Calculated properties

r²SCAN gives BeZn2SeTe2 (space group P3m1) a formation energy per atom of -0.62 eV per atom.
GGA-PBEsol predicts that La5ScP6 (space group C2/m) has a formation energy per atom of -1.50 eV per atom.
rVV10 gives Zr2SnS4Te2 (space group Cm) a formation energy per atom of -0.98 eV per atom.
HSE06 gives CdPb3S3Se (space group Pmmm) (remark: doubtful: it includes the strain energy of another functional's geometry) a formation energy per atom of -0.54 eV per atom.
PET-OMat-S (machine-learned potential) predicts that CsUAuTe3 (space group Cmcm) has a formation energy per atom of -0.76 eV per atom.
LDA gives ScCd3AlO6 (space group R3m) (remark: doubtful: it includes the strain energy of another functional's geometry) a formation energy per atom of -2.26 eV per atom.
r²SCAN gives K2Al2S3Te (space group C2) a formation energy per atom of -1.33 eV per atom.
r²SCAN predicts that BaMoS4 (space group I41/a) has a formation energy per atom of -1.20 eV per atom.
LDA predicts that TaV2C2 (space group P6_3/mmc) (remark: doubtful: it includes the strain energy of another functional's geometry) has a formation energy per atom of -0.41 eV per atom.
r²SCAN gives Nb2Co2GaP (space group I-42d) a formation energy per atom of -0.60 eV per atom.
PET-OMAD-S (machine-learned potential) gives IrPtCu2Al2 (space group Fmm2) a formation energy per atom of -0.15 eV per atom.
GGA-PBEsol gives CaPbGe2O6 (space group Fm-3m) a formation energy per atom of -1.86 eV per atom.
SevenNet-l3i5 (machine-learned potential) predicts that Ni9AuBi2 (space group P4/mmm) has a formation energy per atom of 0.14 eV per atom.
WC predicts that rock-salt InN (space group Fm-3m) (remark: doubtful: it includes the strain energy of another functional's geometry) has a formation energy per atom of 0.00 eV per atom. In experiments on InN (P63mc), the formation enthalpy is -4.8 kcal/mol, or -0.104 eV/atom (298 K).
AM05 predicts that Au7Si (space group Fm-3m) (remark: doubtful: it includes the strain energy of another functional's geometry) has a formation energy per atom of 0.06 eV per atom.
rVV10 predicts that Hf2TaZrS8 (space group P3m1) has a formation energy per atom of -1.54 eV per atom.
r²SCAN gives AuAg3 (space group Pmm2) a formation energy per atom of -0.04 eV per atom.
LDA gives Ir2NiSi2 (space group P3m1) (remark: doubtful: it includes the strain energy of another functional's geometry) a formation energy per atom of -0.17 eV per atom.
PBEsol+D3(BJ) predicts that Pu2Pd2In (space group P4/mbm) (remark: not the ground state) has a formation energy per atom of -0.36 eV per atom.
r2SCAN+rVV10 gives Sr2PtNi3 (space group R-3m) a formation energy per atom of -0.22 eV per atom.
RPA@r2SCAN predicts that MgB2GeN4 (space group I-42m) has a formation energy per atom of -0.55 eV per atom.
HSE06 gives Fe2Al3Sn (space group Fd-3m) a formation energy per atom of 0.39 eV per atom.
HSE06 predicts that BaMgAu2As2 (space group P-3m1) (remark: doubtful: it includes the strain energy of another functional's geometry) has a formation energy per atom of -0.73 eV per atom.
GGA-PBEsol predicts that Ti3Ir2NiGa2Si (space group Amm2) has a formation energy per atom of -0.81 eV per atom.
r2SCAN+SOC gives Ta3Nb2CN4 (space group P3m1) a formation energy per atom of -1.14 eV per atom.
r²SCAN gives W7Ni (space group I4/mmm) a formation energy per atom of 0.16 eV per atom.
GGA-PBEsol gives RuAl2 (space group Fm-3m) a formation energy per atom of -0.28 eV per atom.
r²SCAN predicts that TaCo6Ti5 (space group Cmmm) has a formation energy per atom of -0.39 eV per atom.
MACE-MPA-0 (machine-learned potential) predicts that La3NbO7 (space group Cmcm) has a formation energy per atom of -3.45 eV per atom.
HSE06 predicts that TaCo (space group R-3m) (remark: doubtful) has a formation energy per atom of 0.12 eV per atom.
LDA predicts that CsLaAs (space group Imm2) (remark: doubtful: it includes the strain energy of another functional's geometry) has a formation energy per atom of -0.38 eV per atom.
PBEsol+D3 predicts that BaCaCdSb2 (space group Cmc21) (remark: doubtful: it includes the strain energy of another functional's geometry) has a formation energy per atom of -0.94 eV per atom.